First-principles data

A defect pair of an indium substitutional on gallium and a boron substitutional on gallium (InGa–BGa) in α-GaN (charge +1, spin 1/2, about C1 symmetry, nucleus: N with 4 Ga at 1.95 Å, 2.97 Å from the atom with the most spin) was studied in HSE06, where its principal ¹⁴N hyperfine value (smallest in size) equals 1.86 MHz, its principal ¹⁴N hyperfine value (middle in size) equals 1.90 MHz, its principal ¹⁴N hyperfine value (largest in size) equals 9.56 MHz and its core-polarization part of the isotropic ¹⁴N hyperfine coupling equals -2.46 MHz.
Within PBEsol, Sb 6-atom cluster supported on TiN(111) with a complete F layer occupying the next layer of N sites (lowest-energy geometry found, no chemical reaction with the support) (remark: the same calculation in r2SCAN+rVV10 missed its lab check; rests on an intact structure that is metastable against reacting with the surface; an idealized termination) is found to have a binding energy per atom against isolated adatoms (positive if bound) of 2.57 eV and an energy to detach one atom as an isolated adatom of 3.15 eV.
Within r2SCAN+rVV10, Zr adatom on free-standing O-doped 1H-MoTe<sub>2</sub> monolayer (one upper-face Te replaced by O) (at the lowest-energy site) (remark: at its deepest site the atom has taken the place of one Mo, which it pushed off) is found to have a height above the sheet's mid-plane of 0.01 Å, a Bader charge of Zr of 1.69 e, a Hirshfeld moment of Zr of 0.00 μB, a net spin moment of 0.0 μB, a shortest Zr-O distance of 2.03 Å and a shortest Zr-Mo distance of 2.67 Å.
Within LAK on r2SCAN geometries, an O atom (bonded to 3 In and 1 Ga; 3.97 Å from the defect) at an O vacancy (charge +2; the missing O was bonded to 4 In; nearest metals In at 2.0 Å, In at 2.3 Å, In at 2.5 Å, In at 2.6 Å and In at 3.1 Å) in amorphous In-Ga-Zn oxide (In:Ga:Zn = 4:1:1) (remark: such values missed their lab check; a learned potential made the glass; includes a lasting rearrangement of the glass) is found to have a quadrupole coupling C_Q of ¹⁷O of 3.82 MHz.
SiBr<sub>2</sub>N(CH<sub>3</sub>)<sub>2</sub>/C54-TiSi<sub>2</sub>(131) (Si/Ti-terminated, axis convention a < b < c) was studied in rev-vdW-DF2 (remark: a bond is so stretched that an adsorbate may be little more than its pieces; some starts fell apart, so it may be short-lived), where its net Bader charge on the adsorbate equals -0.77 e, its work function change on adsorption (one adsorbate per 1.11 nm²) equals -0.17 eV and its highest harmonic wavenumber of the adsorbate equals 3052 cm-1.
Within LAK on r2SCAN geometries, a Ga atom (bonded to 4 O; 3.69 Å from the defect) at an O vacancy holding one H (charge -1; as H on metal; the missing O was bonded to 1 In, 1 Ga and 1 Zn; nearest metals Zn at 1.7 Å, In at 2.0 Å, Ga at 2.6 Å, Ga at 3.4 Å and Ga at 3.6 Å) in a-InGaZnO<sub>4</sub> cooled at a rate of 3 × 10¹² K/s (remark: such values missed their lab check; a learned potential made the glass; metals trap two of the electrons, and in HSE06 such forms are almost never as stable as charge +1) is found to have a quadrupole coupling C_Q of ⁷¹Ga of 14.3 MHz.
Within ωB97M-V//ωB97X-D3(BJ), gaseous Ge(hmds)(OH) (name: (bis(trimethylsilyl)amido)(hydroxo)germanium) (remark: not checked against measurements) is found to have a vertical ionization energy of 8.82 eV, an adiabatic ionization energy of 8.07 eV, an adiabatic electron affinity of 0.44 eV and an anion vertical detachment energy of 1.02 eV.
A C atom (in C2H4O2; bonded to 3 H and C) of reacted acetic acid (inserted into a surface Si-Si bond) on bare Si(111), with adatoms and rest atoms (2×2) (adsorption density 0.65 nm⁻²) was studied in PBEsol ΔSCF on r2SCAN+rVV10 geometries (remark: the real surface's full reconstruction is left out; other products may be lower), where its core-level C 1s binding energy (from the vacuum level of the adsorbate-free surface, calibrated to one measured line) equals 289.01 eV.
vacancy-compensated In-doped Pca2₁ ZrO<sub>2</sub>, In on 6.25% of cation sites and vacancies on 1.56% of O sites (-2% biaxial strain relative to the polar phase's (111) plane, lowest-energy orientation for this phase, one Zr<sub>30</sub>In<sub>2</sub>O<sub>63</sub> SQS cell) was studied in r2SCAN+rVV10 (remark: not checked against measurements), where its shortest edge of the pseudocubic cell equals 5.043 Å, its middle edge of the pseudocubic cell equals 5.062 Å and its longest edge of the pseudocubic cell equals 5.231 Å.
An O atom (in GeH3O3; bonded to H and O; accepting an H bond from O, donating an H bond to O) of the adsorbed product of the step O-GeH3* + O3 → O-GeH2(OOOH)* (earlier: Ge2H6 binds at O-H and loses GeH3 as GeH4; GeH3 = germyl) on α-cristobalite SiO<sub>2</sub>(101) with 4.9 Q³ silanols/nm² (adsorption density 0.61 nm⁻²) was studied in r2SCAN ΔSCF on r2SCAN+rVV10 geometries (remark: not checked against measurements; the product may have lower forms), where its core-level O 1s binding-energy shift (relative to O bonded to O in gaseous O3) equals -2.27 eV, its initial-state part of the O 1s shift (relative to O bonded to O in gaseous O3) equals -1.01 eV and its final-state (screening) part of the O 1s shift (relative to O bonded to O in gaseous O3) equals -1.26 eV.
The reaction Si-N + CH3OH → Si-OCH3 + H-N of one molecule with one Si-N bond in amorphous Si2N2O (mean over 3 typical bonds) was studied in PBE0-D3(BJ) on r2SCAN+rVV10 geometries (remark: barely checked against measurements; a learned potential made the glass; probably about 0.2 eV too low, to judge by coupled cluster on molecules; at some sites the attacked bond doesn't fully break), where its transition-state energy (relative to the free gas and the empty glass) equals 3.00 eV.
Al_4 cluster supported on a MoSe<sub>2</sub> monolayer (unreacted with the surface) was studied in PBEsol (remark: the same calculation in r2SCAN+rVV10 missed its lab check), where its energy of the heaped or upright form less the flat-lying form equals 0.59 eV.
Within r2SCAN+rVV10, initially bare α-Al2O3(1-102), after adsorbing 6.6 HF per nm² (1.22 nm² cell) (remark: from a provisional projection) is found to have a mean F-Al ICOHP (added F bonded to 1 Al) of -7.33 eV and a mean F-Al bond order ICOBI (added F bonded to 1 Al) of 0.55.
A defect pair of a niobium substitutional on hafnium and a nitrogen substitutional on oxygen (NbHf–NO) in monoclinic HfO<sub>2</sub> (charge -1, spin 1/2, on the O site with 4 Hf at a mean 2.20 Å, about C1 symmetry, nucleus: Nb with 6 O at 2.05 to 2.26 Å and 1 N at 2.12 Å, part of the defect and with the most spin) was studied in DD-PBE0 on HSE06 geometries (remark: transition-metal guests' couplings missed their lab check; much of the isotropic part may be the PAW potential's error; the PAW potential put a test molecule's isotropic part far off; the orbital term is left out, and may be large), where its isotropic ⁹³Nb hyperfine coupling a equals -249 MHz.
hydrolytic cleavage of the molybdenum–oxygen bond of the MoO<sub>3</sub> model compound MoO<sub>2</sub>(OH)-OMoO<sub>2</sub>OH by H<sub>3</sub>O⁺ in aqueous acid (2 extra explicit H2O, [etchant] = 1 M, hydrolysis pathway) was studied in ωB97M-V/SMD//B3LYP-D4 (remark: this method missed its lab check; the metal has fewer neighbors than in many solids, so may react far more easily than its film; the metal may hold too few waters; ωB97M-V's barriers on metals are below measured ones; forms with a further bridge, which can be much lower, were left out), where its Gibbs energy barrier at 25 °C (largest rise from the reactants or any minimum reached first) equals 47.5 kJ/mol and its log10 of the Eyring rate per bond in s⁻¹ (25 °C, 1 mol/L of etchant) equals 4.5.
Within r2SCAN, Mo on Ga's site in Ga7AlAs8 [F-43m] (an ordered alloy, on the 4a site with 4 As neighbours at a mean 2.46 Å) is found to have a distance from the Mo atom to its nearest neighbour, As (charge +1) of 2.48 Å, a displacement of the Mo atom from the lattice site (charge +1) of 0.06 Å, a distance from the Mo atom to its nearest neighbour, As (charge -1) of 2.43 Å and a displacement of the Mo atom from the lattice site (charge -1) of 0.00 Å.